We ran DFT (r2SCAN) on neutral antisite Bi on the Sc sublattice (site 3 of 3) in BiSc$_4$Se$_3$ [Pmmm, orthorhombic] (simulation box of 32 atoms) and found that its average outward displacement of the defect's nearest neighbors is 0.147 Å and its maximum change in position of a host atom is 0.515 Å.

We ran DFT (PBEsol) on a slab model of the (101) surface of Al$_4$Cr (~12 Å thick ({215} of the parent tetragonal lattice), outermost Al replaced by Au) (remark: doubtful) and found that its net spin moment is 0.3 μB/atom.

We ran hybrid DFT (HSE06) on a neutral Ge-site vacancy in La$_8$Ge$_3$Se$_5$ [R$\bar{3}$m, rhombohedral] (simulation box of 32 atoms) and found that its N(E) within ~0.4 eV of E$_F$ is 0.327 states/eV per atom.

We ran DFT (PBEsol) on Rh-site Cd in L12 Rh$_3$Ta (1 in every 24 substituted) and found that its N(E) within ~0.4 eV of E$_F$ is 0.603 states/eV per atom.